{"compound": "Sn2CuLi2", "space_group": "I41/amd, no. 141", "method": "r²SCAN", "imaginary dielectric function ε_2 (interband only) at 0.5 eV": 75, "imaginary dielectric function ε_2 (interband only) at 0.75 eV": 27, "imaginary dielectric function ε_2 (interband only) at 1 eV": 9.1, "imaginary dielectric function ε_2 (interband only) at 1.25 eV": 4.8, "imaginary dielectric function ε_2 (interband only) at 1.5 eV": 3.8, "imaginary dielectric function ε_2 (interband only) at 2 eV": 6.1}
{"compound": "CuNi4Ti", "space_group": "F-43m, no. 216", "method": "r²SCAN", "imaginary dielectric function ε_2 (interband only) at 3 eV": 16, "imaginary dielectric function ε_2 (interband only) at 5 eV": 7.3}
{"compound": "AlZnPd4Hf2", "space_group": "P-3m1, no. 164", "method": "r²SCAN", "imaginary dielectric function ε_2 (interband only) at 0.5 eV": 61, "imaginary dielectric function ε_2 (interband only) at 0.75 eV": 39, "imaginary dielectric function ε_2 (interband only) at 1 eV": 26, "imaginary dielectric function ε_2 (interband only) at 1.25 eV": 15, "imaginary dielectric function ε_2 (interband only) at 1.5 eV": 13, "imaginary dielectric function ε_2 (interband only) at 2 eV": 6.8}
{"compound": "Y2Ru3PtSi4", "space_group": "P-4m2", "method": "r²SCAN", "imaginary dielectric function ε_2 (interband only) at 0.5 eV": 49, "imaginary dielectric function ε_2 (interband only) at 0.75 eV": 32, "imaginary dielectric function ε_2 (interband only) at 1 eV": 32, "imaginary dielectric function ε_2 (interband only) at 1.25 eV": 20, "imaginary dielectric function ε_2 (interband only) at 1.5 eV": 14, "imaginary dielectric function ε_2 (interband only) at 2 eV": 15}
{"compound": "YIn2Sn", "space_group": "I-4m2", "method": "r²SCAN", "imaginary dielectric function ε_2 (interband only) at 3 eV": 14, "imaginary dielectric function ε_2 (interband only) at 5 eV": 5.2}
{"compound": "Mg3Cd", "space_group": "P63/mmc", "method": "r²SCAN", "imaginary dielectric function ε_2 (interband only) at 0.5 eV": 63, "imaginary dielectric function ε_2 (interband only) at 0.75 eV": 73, "imaginary dielectric function ε_2 (interband only) at 1 eV": 144, "imaginary dielectric function ε_2 (interband only) at 1.25 eV": 58, "imaginary dielectric function ε_2 (interband only) at 1.5 eV": 29, "imaginary dielectric function ε_2 (interband only) at 2 eV": 19}
{"compound": "AlZn3Ag2", "space_group": "C2/c, no. 15", "method": "r²SCAN", "imaginary dielectric function ε_2 (interband only) at 3 eV": 8.3, "imaginary dielectric function ε_2 (interband only) at 5 eV": 2.7}
{"compound": "antiperovskite PbSc3B", "method": "r²SCAN", "imaginary dielectric function ε_2 (interband only) at 0.5 eV": 18, "imaginary dielectric function ε_2 (interband only) at 0.75 eV": 14, "imaginary dielectric function ε_2 (interband only) at 1 eV": 15, "imaginary dielectric function ε_2 (interband only) at 1.25 eV": 20, "imaginary dielectric function ε_2 (interband only) at 1.5 eV": 21, "imaginary dielectric function ε_2 (interband only) at 2 eV": 18}
{"compound": "Y4SiTe2S", "space_group": "P2/m, no. 10", "method": "r2SCAN+rVV10", "imaginary dielectric function ε_2 (interband only) at 0.5 eV": 16, "imaginary dielectric function ε_2 (interband only) at 0.75 eV": 7.3, "imaginary dielectric function ε_2 (interband only) at 1 eV": 3.8, "imaginary dielectric function ε_2 (interband only) at 1.25 eV": 4.0, "imaginary dielectric function ε_2 (interband only) at 1.5 eV": 9.4, "imaginary dielectric function ε_2 (interband only) at 2 eV": 8.6}
{"compound": "In2Ca5", "space_group": "Ibam, no. 72", "method": "r²SCAN", "imaginary dielectric function ε_2 (interband only) at 0.5 eV": 31, "imaginary dielectric function ε_2 (interband only) at 0.75 eV": 33, "imaginary dielectric function ε_2 (interband only) at 1 eV": 32, "imaginary dielectric function ε_2 (interband only) at 1.25 eV": 30, "imaginary dielectric function ε_2 (interband only) at 1.5 eV": 29, "imaginary dielectric function ε_2 (interband only) at 2 eV": 15}
{"compound": "Mg5Rh4Ag", "space_group": "P4/mmm", "method": "r²SCAN", "imaginary dielectric function ε_2 (interband only) at 0.5 eV": 60, "imaginary dielectric function ε_2 (interband only) at 0.75 eV": 35, "imaginary dielectric function ε_2 (interband only) at 1 eV": 29, "imaginary dielectric function ε_2 (interband only) at 1.25 eV": 20, "imaginary dielectric function ε_2 (interband only) at 1.5 eV": 20, "imaginary dielectric function ε_2 (interband only) at 2 eV": 14}
{"compound": "PdRhP", "space_group": "F-43m, no. 216", "method": "r²SCAN", "imaginary dielectric function ε_2 (interband only) at 3 eV": 8.6, "imaginary dielectric function ε_2 (interband only) at 5 eV": 9.2}